First-principles data

Within DD-RSH-CAM, triclinic BaSm5Al3Si9ON20 (No. 1) (remark: 4f levels left out) is found to have a theoretical band gap Eg of 4.66 eV.

Zr3InC (Cmcm) was studied in DFT (r2SCAN), where its theoretical band gap Eg equals 0.00 eV.

Within hybrid DFT (HSE06), monoclinic BaTi(AsO4)2 (No. 12) is found to have a theoretical band gap Eg of 4.44 eV.

monoclinic SrAl4O7 (strontium dialuminate) (No. 15) was studied in G0W0 with spin-orbit coupling, where its theoretical band gap Eg equals 7.01 eV. Measurements on SrAl4O7 (C2/c) find an optical gap of 5.11 eV (powder, doped with 15% Dy3+, combustion synthesis, UV absorption).

tetragonal Sm8IrPd7Sb16 (No. 119) was studied in DFT (r2SCAN) (remark: 4f levels left out), where its theoretical band gap Eg equals 0.00 eV.

Within hybrid DFT (HSE06), monoclinic LiGeSbSe3 (No. 4) is found to have a theoretical band gap Eg of 0.69 eV.

orthorhombic TaVB3 (No. 63) was studied in DFT (r2SCAN), where its theoretical band gap Eg equals 0.00 eV.

Within QSGW, orthorhombic ordered InAs0.75P0.25 (No. 25) is found to have a theoretical band gap Eg of 0.79 eV.